m-HfO₂, La_Hf defect, net spin 2 μB at charge +1 and 1 μB at charge 0 by HSE06 + one-dimensional multiphonon theory (remark: the same atoms are lower as another defect; the host also self-traps holes; from an extrapolated curve; near or past the s-wave limit, so it only shows fast capture; such values missed their lab check badly, and real capture can be far faster) -> hole trapping cross-section at 300 K, direct multiphonon mechanism, trap charge 0 before capture 6.6e-16 cm², hole trapping cross-section at 150 K, direct multiphonon mechanism, trap charge 0 before capture 1.1e-16 cm², hole trapping cross-section at 450 K, direct multiphonon mechanism, trap charge 0 before capture 1.7e-15 cm², direct multiphonon hole capture coefficient at 300 K for the defect in charge state 0 4.4e-09 cm³/s, thermal activation energy of σp near 300 K, hole capture by the defect in charge state 0 0.07 eV
a free-standing (010) film of 6 cation layers cut from polar orthorhombic (Pca21) ZrO2, polar axis c, at -3% biaxial strain, bare by r2SCAN+rVV10 (remark: not checked against measurements) -> layer-averaged cation Bader charge (cation layer 1, numbered from the side with the higher vacuum level) 2.60 e, layer-averaged cation Bader charge (cation layer 2, numbered from the side with the higher vacuum level) 2.66 e, layer-averaged cation Bader charge (cation layer 3, numbered from the side with the higher vacuum level) 2.66 e, layer-averaged cation Bader charge (cation layer 4, numbered from the side with the higher vacuum level) 2.67 e, layer-averaged cation Bader charge (cation layer 5, numbered from the side with the higher vacuum level) 2.66 e, layer-averaged cation Bader charge (cation layer 6, numbered from the side with the higher vacuum level) 2.60 e
CrGa4 (Im-3m), r2SCAN structure by r2SCAN + Boltzmann transport with a constant relaxation time (remark: this method missed its lab check on Hall coefficients for a constant mean free path; the mean Hall coefficient's sign depends on the scattering that is assumed; may not be converged) -> low-field ordinary Hall constant at 295 K (positive if hole-like) -4.90 ×10⁻¹⁰ m³/C
gaseous InCl(PH3)⁻, doublet, anion of: chloro(phosphine)indium by ωB97X-D3(BJ) -> distance between the indium and chlorine atoms 2.627 Å, distance between the indium and phosphorus atoms 3.210 Å, Cl-In-P bond angle 66 deg